Calculated properties

We ran DFT-PBEsol on ZrKCs<sub>2</sub>OBr<sub>5</sub> in No. 107 (remark: doubtful) and found that its mean electron mass is 1.64 m_e.

When BiSc<sub>2</sub>SbSe<sub>4</sub>Te<sub>2</sub> in No. 8 is calculated with r2SCAN-L (remark: doubtful), the mean electron mass is 1.12 m_e.

We ran DFT-r2SCAN on Ca4AsS2Cl in I4/mmm (remark: doubtful) and found that its mean electron mass is 0.43 m_e.

When SnMgCs<sub>2</sub>Te<sub>4</sub> in No. 121 is calculated with rMS-RPBEl, the mean electron mass is 0.76 m_e.

When Ga3AlAs3Sb in Amm2 is calculated with AK13, the mean electron mass is 0.14 m_e.

When AlAsO4 in F-43m is calculated with DFT-r2SCAN, the mean electron mass is 0.52 m_e.

We ran r2SCAN+D3(BJ) on Bi<sub>2</sub>MgCaRb<sub>2</sub> in No. 115 and found that its mean electron mass is 0.13 m_e.

When FeBiB<sub>2</sub>O<sub>6</sub> in No. 148 is calculated with r2SCAN+rVV10 (remark: not the ground state), the mean electron mass is 2.15 m_e.

We ran DFT-r2SCAN on MgCdZnTe3 in P1 and found that its mean electron mass is 0.14 m_e.

We ran r2SCAN+rVV10 on InGa2AlSb4 in P-42m and found that its mean electron mass is 0.04 m_e.

When Al2Ga2SbAs3 in Pmm2 is calculated with DFT-PBEsol, the mean electron mass is 0.13 m_e.

We ran HSE06+D3(BJ) on TiPt2S3Se3 in Cm (remark: doubtful) and found that its mean electron mass is 0.60 m_e.

We ran HISS+SOC on ilmenite-type calcium metaplumbate and found that its mean electron mass is 0.40 m_e.

When ZnIn2SnP4 in I-42m is calculated with DFT (LDA), the mean electron mass is 0.06 m_e.

We ran DFT-HSE06 on K2HfF4BrCl in Cm and found that its mean electron mass is 2.27 m_e.

We ran DFT-r2SCAN on ScInS2 in R-3m and found that its mean electron mass is 0.86 m_e.

We ran DFT-PBEsol on CuLi<sub>2</sub>RbSe<sub>2</sub> in No. 107 and found that its mean electron mass is 0.35 m_e.

When BaSr3Hf4O12 in P4/mmm is calculated with DFT-r2SCAN, the mean electron mass is 0.49 m_e.

We ran SCAN+rVV10 on AcHgO6I in P312 and found that its mean electron mass is 0.42 m_e.

We ran DFT (LDA) on Hf<sub>2</sub>SnSiO<sub>8</sub> in No. 12 and found that its mean electron mass is 0.40 m_e.

When Al<sub>2</sub>Ag<sub>2</sub>SSe<sub>3</sub> in No. 5 is calculated with OFR2, the mean electron mass is 0.17 m_e.

When AuScO<sub>3</sub> in No. 65 is calculated with DFT-PBEsol, the mean electron mass is 3.98 m_e.

We ran DFT-PBEsol on Pb<sub>5</sub>SrTe<sub>6</sub> in No. 12 and found that its mean electron mass is 0.15 m_e.

When Cd<sub>3</sub>PbSe<sub>4</sub> in No. 8 is calculated with DFT (LDA), the mean electron mass is 0.27 m_e.